Calculated properties

| Compound | Space group | Method | Result |
|---|---|---|---|
| C7H8CuN4S2 | P-1 | r²SCAN+rVV10 shifted to the HSE06 gap | refractive index at 589 nm (at 31° from a) 1.81; refractive index at 589 nm (at 60° from b) 2.27; refractive index at 589 nm (at 34° from c) 2.65 |
| In2Pd4Zr3 | P-3m1 | r2SCAN | field gradient Vzz (In) -6.28 ×10²¹ V/m²; field gradient's asymmetry (In) 0.00; quadrupole coupling size (In) 117 MHz; highest NQR line (In) 19.5 MHz |